Calculated properties

At the r²SCAN+rVV10 level, RbNa3Ag2Bi2 in Pm shows an average Bader volume per Rb atom of 28.3 Å3, an average Bader volume per Na atom of 11.9 Å3, an average Bader volume per Ag atom of 31.9 Å3 and an average Bader volume per Bi atom of 56.2 Å3.
According to r2SCAN, the Yb-Zn compound YbZn11 in I41/amd has an interband contribution to ε2 at 0.5 eV of 93, an interband contribution to ε2 at 0.75 eV of 61, an interband contribution to ε2 at 1 eV of 47, an interband contribution to ε2 at 1.25 eV of 54, an interband contribution to ε2 at 1.5 eV of 53 and an interband contribution to ε2 at 2 eV of 45.
According to r²SCAN+rVV10, C9H20LiN3O2S in P-1 has a me* of 27.00 m_0.
According to r2SCAN, Rb2PaSi3O9 in P63/m has a mean Bader effective charge QB of Rb of 0.89 e, a mean Bader effective charge QB of Pa of 2.79 e, a mean Bader effective charge QB of Si of 3.32 e and a mean Bader effective charge QB of O of -1.61 e.
At the r2SCAN level, BaIr2Al3 in Cmcm shows a Fermi-level density of states g(EF) in the presence of SOC of 0.47 per eV per atom.
At the r2SCAN level, In3TaO7 (indium tantalum oxide) in P-1 shows an elastic shear modulus of 61.5 GPa, an E-modulus of 164 GPa, a Poisson ratio of 0.34, a ρ of 7.80 g/cc, an inverse volume compressibility of 161 GPa and an A^U of 1.9.
According to r2SCAN, the Y-Pd-Pt-Ga compound Y2Pd3PtGa4 in P-4m2 has a reflectance at a wavelength of 450 nm of 43 %, a reflectance at a wavelength of 550 nm of 55 %, a reflectance at a wavelength of 633 nm of 66 % and a reflectance at a wavelength of 650 nm of 67 %.
At the r2SCAN level, CaRh6SiSb3 in P-6m2 shows a PDOS(EF) of calcium 3d orbitals per eV per atom of Ca of 0.16, a PDOS(EF) of rhodium 4d orbitals per eV per atom of Rh of 0.46, a PDOS(EF) of silicon 3p orbitals per eV per atom of Si of 0.14, a PDOS(EF) of antimony 5s orbitals per eV per atom of Sb of 0.030 and a PDOS(EF) of antimony 5p orbitals per eV per atom of Sb of 0.25.
According to r²SCAN+rVV10, FrPd2Cl8 in P2/m has a mean atomic volume of 28.8 Å³ per atom.
At the r²SCAN+U+rVV10 level, RbCu2MnCl8 (rubidium copper manganese chloride) in P-1 shows a hole effective mass at 4° from [101] of 1.5 m_0, a hole effective mass at 18° from [10−1] of 16 m_0 and a hole effective mass mh* at 3° from the b* axis of 36 m_0.
At the r2SCAN level, the Cd-In compound Cd3In in Pm-3m shows a plasma frequency of 9.47 eV, an rms Fermi velocity ⟨v_F²⟩^(1/2) of 15.5 ×10⁵ m/s and a ρλ of 8.67 ×10⁻¹⁶ Ω m².
At the r2SCAN level, Cs3Ca2F7 (cesium calcium fluoride) in I4/mmm shows a me* of 0.54 m_0.
According to r2SCAN, the Ba-Au-Zn compound BaAu2Zn in Pnma has a magnitude of CQ(Zn) of 20.4 MHz and a frequency of the uppermost Zn NQR line of 6.09 MHz.
At the r2SCAN level, the Pd-Ag-Sn compound PdAgSn in P4/nmm shows an electric field gradient Vzz at Pd of -1.65 ×10²¹ V/m², a quadrupole asymmetry parameter for palladium of 0.00, a magnitude of CQ(Pd) of 26.4 MHz, a frequency of the uppermost Pd NQR line of 7.92 MHz, an electric field gradient Vzz at Ag of -4.51 ×10²¹ V/m² and a quadrupole asymmetry parameter for silver of 0.00.
At the r2SCAN level, MoCo8 in I4/mmm shows a product of resistivity and electron mean free path along the least favourable axis of 10.4 ×10⁻¹⁶ Ω m² and a charge-current spin polarization Pj of -12 %.
At the HSE06 level, NaScMo2O8 (sodium scandium molybdenum oxide) in P-3m1 shows a theoretical smallest direct band-gap energy Eg,dir of 5.20 eV and a theoretical Eg^SOC of 5.18 eV.
According to r2SCAN, Ba3Pd7Al2 in R-3m has a Re(ε) at 633 nm of -0.34 and an ε2 at 633 nm of 16.
According to r2SCAN, ScAlGe (scandium aluminum germanide) in Cmcm has an electronic density of states at the Fermi level N(EF) of 0.31 per eV per atom.
According to r2SCAN, the Y-In-Ga compound Y11In9Ga4 in Cmmm has a per-atom electron population of the occupied Ga(4s) states of 1.1, a centroid of the occupied Ga 4s PDOS (EF = 0) of -6.52 eV, a per-atom electron population of the occupied Ga(4p) states of 2.4 and a centroid of the occupied Ga 4p PDOS (EF = 0) of -2.29 eV.
At the r²SCAN+U shifted to the HSE06 gap level, ZnMoF6 (zinc molybdenum fluoride) in R-3 shows a n⊥c (λ = 589 nm) of 1.63 and a refractive index for 589 nm light polarised parallel to the c-axis of 1.66.
According to r²SCAN+rVV10, BaMgSbH in P3m1 has a C11 of 91.8 GPa, a C12 of 30.4 GPa, a C13 of 19.8 GPa, a C33 of 41.7 GPa, a C44 of 30.8 GPa and a C14 of -10.0 GPa.
At the r2SCAN level, Nb7Ni6 μ phase shows a mean Ni spin magnetic moment including the spin polarization it induces of 0.21 μB.
At the r2SCAN level, Ba2Ag5In5 in Amm2 shows an interband contribution to ε2 at 0.5 eV of 72, an interband contribution to ε2 at 0.75 eV of 47, an interband contribution to ε2 at 1 eV of 36, an interband contribution to ε2 at 1.25 eV of 34, an interband contribution to ε2 at 1.5 eV of 27 and an interband contribution to ε2 at 2 eV of 19.
At the r2SCAN level, Cu2Au3Zn2 in C2/m shows an elastic shear modulus of 32.9 GPa, an E-modulus of 91.2 GPa, a Poisson ratio of 0.39, a ρ of 13.3 g/cc, an inverse volume compressibility of 132 GPa and an A^U of 1.2.
At the r2SCAN level, the Sc-Mg compound Sc3Mg13 in Amm2 shows an interband contribution to ε2 at 3 eV of 9.6 and an interband contribution to ε2 at 5 eV of 2.4.
According to r2SCAN, Ni5Sb in Cmmm has a product of resistivity and electron mean free path along the least favourable axis of 12.1 ×10⁻¹⁶ Ω m² and a charge-current spin polarization Pj of 44 %.
At the r²SCAN+U level, Co3(PO4)4 in P21/c shows an E_form of -1.71 eV per atom.
At the r²SCAN+rVV10 level, SrPbSn2Se4 (strontium lead tin selenide) in P2/m shows an electron mass parallel to the b-axis of 0.10 m_0, a [101]-direction electron mass of 0.11 m_0 and a [10−1]-direction electron mass of 0.61 m_0.
At the r²SCAN+rVV10 level, Mg3SnTe4 (magnesium tin telluride) in P2/c shows an average Bader volume per Mg atom of 7.1 Å3, an average Bader volume per Sn atom of 23.9 Å3 and an average Bader volume per Te atom of 44.0 Å3.
At the r²SCAN+rVV10 level, Rb2NbBr2Cl4 in I4/mmm shows a hole effective mass mh* in the (001) plane of 2.2 m_0 and a mh* (∥ c) of 1.4 m_0.
According to r2SCAN, the Y-Pd-Ga-Al compound Y2Pd3GaAl4 in P-4m2 has a plasma frequency of 4.88 eV, an rms Fermi velocity ⟨v_F²⟩^(1/2) of 5.38 ×10⁵ m/s, a ρλ of 12.1 ×10⁻¹⁶ Ω m², an ωp,min of 3.16 eV, a maximum plasma frequency of 5.55 eV and a ρ0λ along the best axis of 9.32 ×10⁻¹⁶ Ω m².
At the r2SCAN level, Y2Rh4AlGe3 (yttrium rhodium aluminum germanide) in P-4m2 shows an electronic density of states at the Fermi level N(EF) of 0.74 per eV per atom.